OH-terminated α-cristobalite SiO2(101) bearing 4.9 single Si–OH groups per square nanometer, V atom (in C3H8O2V; bonded to 2 O and H, and to O of the surface) of the adsorbed product of the step O-VO(OiPr)2* → O-VHO(OiPr)* + Me2C=O (earlier: VO(OiPr)3 binds at O-H and loses OiPr as iPrOH), 0.61 nm⁻² coverage by r2SCAN+rVV10 (remark: the product may have lower forms) -> smallest bond length d(V–O) 1.57 Å, largest bonded V–O distance 1.75 Å, bond distance R(V–H) 1.62 Å, interatomic distance of the V-O bond (adsorbate to substrate) 1.77 Å, vertical offset Δz from the highest non-H atom of the pre-adsorption surface 1.3 Å